When Al_Rh (q = 0) in LiRhAl₂ (space group No. 225) (32-atom simulation cell, with respect to the elemental phases) is calculated with PBEsol, the defect formation energy is 2.10 eV.
We ran revTPSS on Oᵢ (q = 0) in Al₂SiO₅ (space group No. 58) (32-atom simulation cell, with respect to the elemental phases) (remark: doubtful: it includes the strain energy of another functional's geometry) and found that its defect formation energy is 1.98 eV.
We ran MACE-MPA-0+D3(BJ) (machine-learned potential) on V_Ta (q = 0) (site 1 of 2) in LiAgTa₂O₆ (space group No. 146) (40-atom simulation cell, with respect to the elemental phases) and found that its defect formation energy is 13.15 eV.
When Hᵢ (q = 0) in K₂TaNbO₆ (space group No. 123) (30-atom simulation cell, with respect to the elemental phases) is calculated with PBEsol, the defect formation energy is 3.07 eV.
When Xeᵢ (q = 0) in alpha-beryllium dibromide (supercell size: 30 atoms, chemical potential limit: Be-rich) is calculated with PET-OMat-S+D3(BJ) (machine-learned potential), the defect formation energy is 2.34 eV.
When V_F (q = 0) in cubic perovskite barium lithium fluoride (40-atom simulation cell, with respect to the elemental phases) is calculated with LDA (remark: doubtful: it includes the strain energy of another functional's geometry), the defect formation energy is 7.32 eV.
We ran PET-OMat-S (machine-learned potential) on V_Si (q = 0) in Ge₃Si (space group No. 187) (supercell size: 32 atoms, chemical potential limit: Ge-rich) and found that its defect formation energy is 2.62 eV.
We ran LDA on V_O (q = 0) (next to 2 Zr) in hafnium zirconate (HfZrO₄) (space group No. 115) (24-atom simulation cell, with respect to the elemental phases) (remark: doubtful: it includes the strain energy of another functional's geometry) and found that its defect formation energy is 6.64 eV.
We ran SevenNet-0 (machine-learned potential) on V_Ag (q = 0) in BaAgAs (space group No. 194) (24-atom simulation cell, with respect to the elemental phases) and found that its defect formation energy is 0.41 eV.
When V_N (q = 0) in indium mononitride (InN) (space group No. 216) (supercell size: 32 atoms, chemical potential limit: N-rich) is calculated with vdW-DF-cx (remark: doubtful: it includes the strain energy of another functional's geometry), the defect formation energy is 1.71 eV.
When Liᵢ (q = 0) in CsGaTe₂ (space group No. 15) (32-atom simulation cell, with respect to the elemental phases) is calculated with MACE-MPA-0 (machine-learned potential), the defect formation energy is -0.57 eV.
When a neutral Mo-on-Te antisite (site 2 of 4) in MoSTe (space group P3m1) (36-atom cell, from the pure elements) is calculated with PET-OMat-S (machine-learned potential) (remark: doubtful: it includes the strain energy of another functional's geometry), the defect formation energy is 3.38 eV.
When V_Mo (q = 0) in NbMo (space group No. 65) (supercell size: 32 atoms, chemical potential limit: Mo-rich) is calculated with MACE-MPA-0 (machine-learned potential), the defect formation energy is 3.32 eV.
When In_Cd (q = 0) in CdInGaSe₄ (space group No. 82) (35-atom simulation cell, with respect to the elemental phases) is calculated with SevenNet-0 (machine-learned potential), the defect formation energy is -0.03 eV.
When V_Se (q = 0) (next to 6 Sb) in GeSb₂Se₄ (space group No. 160) (28-atom simulation cell, with respect to the elemental phases) is calculated with LDA (remark: doubtful: it includes the strain energy of another functional's geometry), the defect formation energy is 1.97 eV.
When V_S (q = 0) (site 6 of 7) in Ta₃NbS₇Se (space group No. 156) (36-atom simulation cell, with respect to the elemental phases) is calculated with PET-OMat-S (machine-learned potential) (remark: doubtful: it includes the strain energy of another functional's geometry), the defect formation energy is 2.98 eV.